Simulation summary

Task: estimate the HSE06 hybrid DFT result for RbBaCuZrO4 [P4/nmm, no. 129].
Answer: calculated energy gap 4.15 eV

Task: estimate the HSE06 hybrid DFT result for Hg2SCN [C2/m].
Answer: calculated energy gap 1.17 eV